Compound; Space group; Case; Functional; Remark; Work function φ [eV]
NbIr2Cu; I4/mmm; (100) surface, 7.9 Å film; vdW-DF3-opt1; -; 4.85
(010) orthorhombic Al5Ni2La surface; Immm; 10.5 Å film; GGA-PBEsol; -; 3.97
MoZn3; P63/mmc; (0001) surface, 6.6 Å film; r²SCAN; -; 4.44
(100) tetragonal Ni5Pd2Fe surface; I4/mmm; 9.1 Å film; HSE06; doubtful; 4.45
(110) cubic AlWNbTi surface; F-43m; 11.2 Å film; r2SCAN+SOC; -; 4.54
(110) tetragonal YMg3Ca2 surface; P4/mmm; 8.1 Å film; r2SCAN+D3(BJ); -; 3.32
(100) orthorhombic Ga4ZnMg3 surface; Immm; 7.5 Å film; r²SCAN; -; 3.43
(001) monoclinic Al4Cu2Ti3 surface; C2/m; 20.3 Å film; HSE06; -; 4.22
Y3PtAu2In3; P-62m; (10-10) surface, 6.6 Å film; GGA-PBEsol; -; 3.38
HgTeCl; -; Vac(Cl)^{×} defect in a sheet, 36-atom cell; SG4; doubtful; 4.02
monoclinic Zr2Hf2S5Te3; Pm; free-standing 2D crystal, 2 layers; HSE06+D3(BJ); -; 5.07
(11-20) rhombohedral AuCaBa2 surface; R3m; 8.9 Å film; GGA-PBEsol; -; 2.42